Formula; System; Theory; min ∠Cl-Zr-O [°]; Widest Cl–Zr–O angle [°]; Angle between two Zr–O bonds [°]
gaseous ZrCl3(acac); name: (acetylacetonato)trichlorozirconium; ωB97X-D3(BJ); 88; 165; 77
gaseous ZrCl3(OAc)⁻; doublet, anion of: (acetato)trichlorozirconium; ωB97X-D3(BJ); 86; 143; 58
gaseous ZrCl3(O2CH)⁻; doublet, anion of: trichloro(formato)zirconium; ωB97X-D3(BJ); 87; 143; 57